Simulation summary

Crystal	Symmetry	Theory	Cell volume per atom [Å^3/atom]
MgY2GeO6	R-3	SevenNet-l3i5 (machine-learned potential)	11.4
Pt₃Au	P4/mmm, #123	GGA-PBEsol	15.5